First-principles data

| Crystal | Symmetry | Method | Result |
|---|---|---|---|
| tetragonal La2YbSi2 (lanthanum ytterbium silicide) | #127 | r2SCAN | first-neighbor distance r(Si–Si) 2.42 Å; nearest-neighbour bond length d(Yb–Si) 3.13 Å; nearest-neighbour bond length d(La–Si) 3.23 Å |
| hexagonal KCo(HCO2)3 | #182 | r²SCAN+U | C 2p orbital occupancy per atom 2.0; normalized first moment of the occupied C 2p projected density of states about the VBM -6.36 eV; O 2p orbital occupancy per atom 4.8; normalized first moment of the occupied O 2p projected density of states about the VBM -3.59 eV |